DFT results

Crystal & Space group & System & Functional & Remark & Result \\
\hline
2H-SnS2 & P-3m1 & -2.25% strain applied along the [1-100] axis & PBE+D3(BJ) & - & mean transverse normal strain 0.772 % \\
rock salt InTe & - & - & PBE & - & D(E) averaged from about 0.2 eV below to about 0.2 eV above EF 0.456 states/eV per atom; Fermi-surface average of vF 10.12 10⁵ m/s \\
Ti-Ta-Cu compound TiTaCu2 & Pmmm & - & PBEsol & without LO-TO splitting & highest phonon wavenumber at q = 0 (without LO–TO splitting) 269 cm-1 \\
orthorhombic Ca2Si & Pnma & - & LDA & - & V/N 25 Å³/atom \\